When TaAs (tantalum arsenide) [No. 71] is calculated with HSE06 hybrid DFT, the D(E) averaged from about 0.2 eV below to about 0.2 eV above E_F is 0.424 states/eV per atom and the mean Fermi velocity ⟨v_F⟩ is 5.869 10⁵ m/s.

We ran Stillinger-Weber (force field) on ordered Cd₀.₂₅Zn₀.₇₅Te₀.₅Se₀.₅ [No. 25] and found that its mean atomic volume is 26.8 Å³ per atom.

We ran WC on TaZr2 [I4/mmm] and found that its D(E) averaged from about 0.2 eV below to about 0.2 eV above E_F is 1.576 states/eV per atom.

We ran MACE-MPA-0 (machine-learned potential) on Zr₄AgZn [No. 123] and found that its elastic constant C44 is 64.93 GPa, its Poisson's ratio from the Hill-averaged bulk and shear moduli is 0.350, its longitudinal acoustic velocity (polycrystalline average) is 4.512 km/s, its v_t (polycrystal) is 2.165 km/s and its Θ_D (elastic) is 263.1 K.

We ran r2SCAN meta-GGA on CaZnPH [No. 166] (remark: without LO-TO splitting) and found that its top zone-centre optical mode is 1317 cm-1.

When A7 antimony is calculated with HSE12 (remark: doubtful: the k-mesh, or the interpolation on it, may be too coarse), the D(E) averaged from about 0.2 eV below to about 0.2 eV above E_F is 0.042 states/eV per atom.

When Si₃C [No. 164] is calculated with GGA-PBEsol, the computed energy gap is 0.00 eV.

When ZrTi2N [Cmmm] is calculated with GGA-PBEsol, the Poisson's ratio from the Hill-averaged bulk and shear moduli is 0.245, the longitudinal acoustic velocity (polycrystalline average) is 6.915 km/s, the v_t (polycrystal) is 4.018 km/s and the Θ_D (elastic) is 541.6 K.